{"formula": "AgAuTeSe₃", "sg": "P2₁/m, monoclinic", "case": "hole carriers", "xc": "r2SCAN+SOC", "remark": "The undoped crystal's own electrons and holes change the coefficient by 10 μV/K or more up to 10¹⁹ per cm³ at 300 K, up to 10²⁰ at 600 K and up to 10²⁰ at 900 K, and the second set's often at heavier doping and lower temperature too. Those values hang on the overlap, and on giving electrons and holes the same relaxation time. r2SCAN can close a real gap. HSE06 gives these bands a gap of 0.28 eV", "peak thermoelectric power factor per relaxation time at 300 K for a thermopower magnitude of 100 μV/K or more [×10¹⁰ W/(m K² s)]": 4.1, "peak thermoelectric power factor per relaxation time at 600 K for a thermopower magnitude of 100 μV/K or more [×10¹⁰ W/(m K² s)]": 13, "peak thermoelectric power factor per relaxation time at 900 K for a thermopower magnitude of 100 μV/K or more [×10¹⁰ W/(m K² s)]": 25}
{"formula": "BiAlSe", "sg": "P2₁/m, monoclinic", "xc": "r2SCAN+rVV10", "remark": "without LO-TO splitting", "highest Γ-point phonon frequency [cm⁻¹]": 391}